Calculated properties

At the PBEsol level, the AlBaGa₃Sr (112̄0) surface [P3m1] (film thickness 6.6 Å) shows a surface energy of 0.92 J/m2.
According to PBE, a (110) slab of HZO (HfZrO₄) [I4₁/a] (film thickness 5.4 Å) (remark: doubtful: it includes the strain energy of another functional's geometry) has a surface energy of 1.58 J/m2.
At the PBEsol level, the CdHgSeTe (112̄0) surface [R3m] (film thickness 6.7 Å) shows a surface energy of 0.24 J/m2.
At the PBE level, a (112̄0) slab of zinc tin nitride (ZnSnN₂) [R3m] (film thickness 6.8 Å) shows a surface energy of 1.15 J/m2.
At the MACE-MPA-0 (machine-learned potential) level, a (110) slab of orthorhombic tridymite (silica) [C222₁] (film thickness 13.2 Å) shows a surface energy of 1.69 J/m2. Experimentally, SiO2 (amorphous) has a mean surface energy of 0.259 J/m² (296 K, heat of solution).
At the PET-OMAD-S (machine-learned potential) level, the monoclinic tungsten diphosphide (100) surface (film thickness 11.2 Å) shows a surface energy of 1.70 J/m2.
At the PBEsol level, a (110) slab of mercury telluride (HgTe) [F4̄3m] (film thickness 11.5 Å) shows a surface energy of 0.20 J/m2.
At the PET-OMAD-S (machine-learned potential) level, the Al₃Ga₂Sb₅ (100) surface [C2] (film thickness 14.6 Å) shows a surface energy of 0.82 J/m2.
According to PBEsol, the MnP-type nickel monosilicide (001) surface (film thickness 8.3 Å) has a surface energy of 2.14 J/m2.
At the PBEsol level, the (010) surface of Zr3TiN2 [Amm2] (15.4 Å film) (remark: doubtful: it includes the strain energy of another functional's geometry) shows a surface energy of 2.48 J/m2.
At the PBEsol+D3(BJ) level, the chalcopyrite As₂BeSn (110) surface (film thickness 4.0 Å) (remark: doubtful: it includes the strain energy of another functional's geometry) shows a surface energy of 0.95 J/m2.
At the PBEsol level, the (100) surface of HfSiSe [P4/nmm] (5.4 Å film) shows a surface energy of 1.86 J/m2.
At the LDA level, the AlInO₃ (101̄0) surface [P6₃/mmc] (film thickness 8.5 Å) (remark: doubtful: it includes the strain energy of another functional's geometry) shows a surface energy of 1.21 J/m2.
According to PET-OMat-S (machine-learned potential), the Na₂Pt (101̄0) surface [P6₃/mmc] (film thickness 4.2 Å) has a surface energy of 0.37 J/m2.
At the rVV10 level, the (11-20) surface of WC-type NbN [P-6m2] (4.4 Å film) (remark: doubtful: it includes the strain energy of another functional's geometry) shows a surface energy of 3.17 J/m2.
At the r2SCAN level, the AgCuZr₄ (100) surface [C2/m] (film thickness 5.7 Å) (remark: doubtful: it includes the strain energy of another functional's geometry) shows a surface energy of 2.32 J/m2.